Q: What does r2SCAN+D3(BJ) give for Cs2RbI3 (space group P-3m1)?
A: The mixing energy relative to CsI and RbI in the Pm-3m structure is 5.961 meV atom⁻¹.

Task: estimate the r2SCAN+D3(BJ) result for CsRb2I3 (space group P-3m1).
Answer: mixing energy relative to CsI and RbI in the Pm-3m structure 6.264 meV atom⁻¹